The etch step (*O)SiF3 + HF(g) + NH3(g) → *OH + NH3(g) + SiF4(g) (HF breaking the last Si-O back bond, with NH3 as the proton's relay; once the site has reacted with 2 HF) on SiO<sub>2</sub> (amorphous, free surface OH: 1.4 nm⁻²) (Si center with bond distances of 1.56, 1.57 and 1.58 Å to F and 1.59 Å to O before reaction, 1.59 Å bond cleaved, 1.45 nm² simulation cell) was studied in r2SCAN+rVV10 (remark: one patch of a glass that a learned potential made; one site of one small amorphous model; the saddle covers only a later part of the step; the surface is metastable, as it has a lower form), where its calculated gap of the thin slab with its surface states (at the transition state) equals 5.74 eV.